First-principles data

With MACE-MPA-0+D3(BJ) (machine-learned potential), we obtain for La2Y2ScAl3O12 (P-4) (remark: doubtful: the cell and its end members may not have kept one structure) a ΔE_mix vs. I-42m LaYAl2O6 and I-42m LaYSc2O6 of 8.827 meV per atom.